{"formula": "VSnF4", "sg": "No. 14", "xc": "r²SCAN+U+rVV10", "E_f [eV/atom]": -2.7}
{"formula": "Sr2As3O9I", "sg": "No. 147", "xc": "DFT-HSE06", "computed lowest direct bandgap [eV]": 3.84}
{"formula": "Sn2InCuSiN4", "sg": "No. 14", "xc": "r²SCAN+rVV10", "theoretical density [g/cm^3]": 6.17, "cohesion energy [eV/atom]": 4.45}
{"formula": "calcium selenite", "sg": "No. 161", "xc": "DFT-r2SCAN", "net magnetic moment μ [μ_B/atom]": 0.0}